{"compound": "Pd3Ni3Na4", "space_group": "Cm", "method": "DFT-PBEsol", "enthalpy of mixing ΔH_mix from the Immm end members Na2Pd3 and Na2Ni3 [meV per atom]": -7.110, "VRH Poisson's ratio": 0.321, "aggregate compressional wave velocity VP [km s⁻¹]": 4.078, "speed of sound (shear waves, polycrystal) [km s⁻¹]": 2.095, "Debye temperature from elastic wave velocities [K]": 264.1}